First-principles data

| formula | symmetry | system | method | remark | result |
|---|---|---|---|---|---|
| orthorhombic In3BAs3Bi | Amm2 | - | PET-OMat-S (machine-learned potential) | - | lowest optical phonon at the zone centre (negative if imaginary) 17.89 cm⁻¹ |
| tetragonal ordered Si0.5Ge0.5 | I-4m2 | - | WC | - | lowest optical phonon at the zone centre (negative if imaginary) 79.64 cm⁻¹ |
| tetragonal NaCuSe | P4/nmm | (110) biaxial strain, ε = +0.8% | PBE | - | lowest optical phonon at the zone centre (negative if imaginary) 42.69 cm⁻¹ |
| trigonal InGa5P6 | P3m1 | - | GFN1-xTB (tight binding) | - | lowest optical phonon at the zone centre (negative if imaginary) 39.80 cm⁻¹ |
| monoclinic Sc2InAlN4 | P2/m | - | PBE | - | lowest optical phonon at the zone centre (negative if imaginary) 132.2 cm⁻¹; mean electronic relative permittivity 8.521; long-wavelength refractive index (mean over directions) 2.919 |
| monoclinic HfGeO4 | Pc | - | SevenNet-l3i5 (machine-learned potential) | - | lowest optical phonon at the zone centre (negative if imaginary) 111.8 cm⁻¹ |
| rock salt GeC | - | (001) biaxial strain, ε = -1.5% | PET-OMat-S (machine-learned potential) | - | lowest optical phonon at the zone centre (negative if imaginary) -87.29 cm⁻¹ |
| Sb2Se2Te | R-3m | - | PBE+D3(BJ) | - | lowest optical phonon at the zone centre (negative if imaginary) 58.15 cm⁻¹ |
| trigonal BaSr2O3 | P-3m1 | uniaxial strain ∥ [0001]: -2% | SevenNet-l3i5 (machine-learned potential) | - | lowest optical phonon at the zone centre (negative if imaginary) 68.16 cm⁻¹ |
| orthorhombic InB2AlP4 | Amm2 | - | PET-MAD-S 1.6+D3(BJ) (machine-learned potential) | - | lowest optical phonon at the zone centre (negative if imaginary) 68.58 cm⁻¹ |
| tetragonal Sn3Zn2S5 | I4/mmm | - | PBEsol | - | lowest optical phonon at the zone centre (negative if imaginary) -125.7 cm⁻¹ |
| Li3N | P6/mmm | +0.5% biaxial strain in the (0001) plane | PBEsol | - | lowest optical phonon at the zone centre (negative if imaginary) -88.05 cm⁻¹ |
| rhombohedral ordered AlP0.5As0.5 | R3m | (11-20) biaxial strain, ε = -2.4% | PBEsol | - | lowest optical phonon at the zone centre (negative if imaginary) 76.96 cm⁻¹; mean electronic relative permittivity 8.862 |
| SnC | P-6m2 | - | rev-vdW-DF2 | - | lowest optical phonon at the zone centre (negative if imaginary) -185.4 cm⁻¹ |
| orthorhombic W2MoO9 | Cmmm | - | PET-OMAD-S (machine-learned potential) | - | lowest optical phonon at the zone centre (negative if imaginary) -305.8 cm⁻¹ |
| rhombohedral GaAlO3 | R-3 | - | SevenNet-0 (machine-learned potential) | - | lowest optical phonon at the zone centre (negative if imaginary) 150.3 cm⁻¹ |
| rhombohedral LiInTe2 | R3m | - | PBE | - | lowest optical phonon at the zone centre (negative if imaginary) 31.61 cm⁻¹ |
| HfSnO4 | Cmmm | -0.5% uniaxial strain along [010] | PET-MAD-S 1.6 (machine-learned potential) | - | lowest optical phonon at the zone centre (negative if imaginary) 118.7 cm⁻¹ |
| orthorhombic ZrHf2O6 | C222 | - | PBEsol | - | lowest optical phonon at the zone centre (negative if imaginary) 27.91 cm⁻¹; mean electronic relative permittivity 2.739; long-wavelength refractive index (mean over directions) 1.655 |
| rhombohedral V4MoN5 | R-3m | - | GFN1-xTB (tight binding) | doubtful: it relaxed to a cell whose proportions differ from the given one's by over 8% | lowest optical phonon at the zone centre (negative if imaginary) 77.87 cm⁻¹ |
| tetragonal InGaPAs | P-4m2 | - | GFN1-xTB (tight binding) | - | lowest optical phonon at the zone centre (negative if imaginary) 39.56 cm⁻¹ |
| CsCl-type CaTl | Pm-3m | +2.25% shear, axes [001] and [110] | LDA | - | lowest optical phonon at the zone centre (negative if imaginary) 132.4 cm⁻¹ |
| orthorhombic Fe2PtNi | Cmmm | - | EAM (force field) | - | lowest optical phonon at the zone centre (negative if imaginary) 89.66 cm⁻¹ |
| WSSe | - | 2D form, biaxial in-plane strain ε = +0.8% | r2SCAN | - | lowest optical phonon at the zone centre (negative if imaginary) 201.8 cm⁻¹ |